DFT results

At the r²SCAN level, the (100) surface of LaTiGe [P4/nmm] (8.2 Å film) (remark: doubtful) shows an electron work function of 2.92 eV.
According to r2SCAN+rVV10, intermetallic FeRh5Ga4 [P4/mmm, no. 123] has a net magnetic moment μ of 0.43 μB per atom.
According to GGA-PBEsol, a neutral copper interstitial (Cu_i) in barium copper silicide BaCu2Si [Pmmn, no. 59] (calculated in a cell of 32 atoms) has an electronic density of states near the Fermi level (within about 0.4 eV) of 0.455 states/eV per atom.
According to HSE12, the As1 Cu2 S1 Se2 (010) surface [Cmc21, no. 36] (d_slab = 11.0 Å) has an electronic density of states near the Fermi level (within about 0.2 eV) of 0.399 states/eV per atom.
According to optB88-vdW, tantalum on a lattice site (Ta_W) in bcc W (1 of 32 replaced) has an electronic density of states near the Fermi level (within about 0.4 eV) of 0.520 states/eV per atom.
According to LDA, N2 S1 Se1 Te1 Y4 [Cm, no. 8] has an electron effective mass m* of 0.58 mₑ.
At the r²SCAN level, the (010) surface of CsC [Pnma] (7.4 Å film) (remark: doubtful: the cells may differ in a second way, such as a distortion that only some of them made, so their differences needn't come from the stated change) shows a surface formation energy of 0.25 J/m^2.
According to optB88-vdW, rhodium on the platinum site (Rh_Pt) (site 4 of 4) in Pt4 S1 Se7 [P3m1, no. 156] (1 of 12 replaced) has an electronic density of states near the Fermi level (within about 0.4 eV) of 0.194 states/eV per atom.